Simulation summary

TASK gives interstitial H near the interface of amorphous HfO2 on amorphous In3GaZn2O8 (3.0 Å into the amorphous In3GaZn2O8 from interface 1, bonded to 1 O at charge +1, bonded to 1 Hf + 1 Zn at charge -1) (remark: one site in one model; one charge is only metastable; the glass itself may hold the carrier; its depth differs with its charge; the same calculation in HSE06 missed its lab check) a (+1/-1) charge transition level above the VBM of amorphous In3GaZn2O8 of 2.25 eV.

ωB97X-D3(BJ) predicts that gaseous BiF2⁺ (singlet, cation of: bismuth difluoride) has a zero-point energy of 0.096 eV.